Computed values

1. C7H15ClN2O (P21): r2SCAN+rVV10 shifted to the HSE06 gap refractive index at 589 nm (nearly perpendicular to the bc plane) 1.57, refractive index at 589 nm (at 6° from c) 1.58, refractive index at 589 nm (along b) 1.63
2. C16H19BrN2O (P-1): r2SCAN+rVV10 shifted to the HSE06 gap refractive index at 589 nm (nearly perpendicular to the bc plane) 1.66, refractive index at 589 nm (at 5° from c) 1.84, refractive index at 589 nm (at 23° from b) 1.96
3. SrGdAl3O7 melilite (Cmm2): r2SCAN shifted to the HSE06 gap refractive index at 589 nm (along a) 1.74, refractive index at 589 nm (along b) 1.72, refractive index at 589 nm (along c) 1.72
4. KGeSe3 (P-1): r2SCAN+rVV10 shifted to the HSE06 gap refractive index at 589 nm (at 7° from c) 2.56, refractive index at 589 nm (at 19° from b) 2.70, refractive index at 589 nm (at 43° from a) 3.39
5. Eu2BN2Br (R-3m): r2SCAN shifted to the HSE06 gap refractive index at 589 nm (across c) 2.34, refractive index at 589 nm (along c) 2.52
6. ordered BaBr1.5Cl0.5 (P-4m2): r2SCAN+rVV10 shifted to the HSE06 gap refractive index at 589 nm (across c) 1.79, refractive index at 589 nm (along c) 1.80
7. CsK2TcO4 (I-42m): r2SCAN shifted to the HSE06 gap refractive index at 589 nm (across c) 1.84, refractive index at 589 nm (along c) 1.79
8. Ba3ThSe5S2 (Imm2): r2SCAN+rVV10 shifted to the HSE06 gap refractive index at 589 nm (along a) 2.51, refractive index at 589 nm (along b) 2.58, refractive index at 589 nm (along c) 2.47
9. Na5Bi(P2O7)2 (P-1): r2SCAN shifted to the HSE06 gap refractive index at 589 nm (at 19° from b) 1.65, refractive index at 589 nm (at 39° from a) 1.67, refractive index at 589 nm (nearly perpendicular to the ab plane) 1.68
10. Gd2NF3 (C2/m): r2SCAN shifted to the HSE06 gap refractive index at 589 nm (at 33° from a) 1.90, refractive index at 589 nm (at 43° from c) 1.95, refractive index at 589 nm (along b) 1.98
11. Ba2CuTeO6 (C2/m): r2SCAN shifted to the HSE06 gap refractive index at 589 nm (nearly perpendicular to the bc plane) 1.96, refractive index at 589 nm (at 15° from b) 2.01, refractive index at 589 nm (at 16° from c) 2.03
12. ordered CuIn0.5Al0.5Se2 (I-42m): r2SCAN shifted to the HSE06 gap refractive index at 589 nm (across c) 2.93, refractive index at 589 nm (along c) 2.98
13. LaU2O7 (P21/m): r2SCAN+U shifted to the HSE06 gap refractive index at 589 nm (perpendicular to the ab plane) 2.47, refractive index at 589 nm (along a) 2.67, refractive index at 589 nm (along b) 2.73
14. Na3Sc2PuS6 (C2/m): r2SCAN shifted to the HSE06 gap refractive index at 589 nm (nearly perpendicular to the ab plane) 2.21, refractive index at 589 nm (at 7° from a) 2.50, refractive index at 589 nm (nearly perpendicular to the ac plane) 2.51
15. Rb2Cu2PaSe4 (C2/m): r2SCAN+rVV10 shifted to the HSE06 gap refractive index at 589 nm (perpendicular to the ab plane) 2.38, refractive index at 589 nm (along b) 2.62, refractive index at 589 nm (along a) 2.69
16. C10H18O6 (P21/c): r2SCAN+rVV10 shifted to the HSE06 gap refractive index at 589 nm (at 16° from a) 1.62, refractive index at 589 nm (along b) 1.64, refractive index at 589 nm (at 11° from c) 1.65
17. CaCuO2 (C2/m): r2SCAN shifted to the HSE06 gap refractive index at 589 nm (at 20° from a) 1.85, refractive index at 589 nm (at 11° from c) 2.09, refractive index at 589 nm (along b) 2.15
18. GaNbF6 (P312): r2SCAN shifted to the HSE06 gap refractive index at 589 nm (across c) 1.66, refractive index at 589 nm (along c) 1.69
19. MgTi8O16 (P1): r2SCAN+U shifted to the HSE06 gap refractive index at 589 nm (at 40° from c) 1.90, refractive index at 589 nm (at 33° from b) 1.99, refractive index at 589 nm (at 24° from a) 2.16
20. SrAgP (P63/mmc): r2SCAN shifted to the HSE06 gap refractive index at 589 nm (across c) 3.94, refractive index at 589 nm (along c) 3.38
21. Gd3InO6 (Cmc21): r2SCAN shifted to the HSE06 gap refractive index at 589 nm (along a) 2.02, refractive index at 589 nm (along b) 2.04, refractive index at 589 nm (along c) 2.10
22. CsNaMnCl4 (P21/m): r2SCAN+U+rVV10 shifted to the HSE06 gap refractive index at 589 nm (along b) 1.65, refractive index at 589 nm (at 6° from a) 1.66, refractive index at 589 nm (nearly perpendicular to the ab plane) 1.67
23. C6H24I2N4O2 (P21/c): r2SCAN+rVV10 shifted to the HSE06 gap refractive index at 589 nm (at 36° from a) 1.68, refractive index at 589 nm (along b) 1.73, refractive index at 589 nm (at 35° from c) 1.74
24. PbGa2Se2S2 (Cccm): r2SCAN+rVV10 shifted to the HSE06 gap refractive index at 589 nm (along a) 2.95, refractive index at 589 nm (along b) 2.99, refractive index at 589 nm (along c) 2.93